DFT results

Sr2CP2ClBr (space group Cm) was studied in DFT-HSE06, where its volume equals 28.5 Å³ per atom.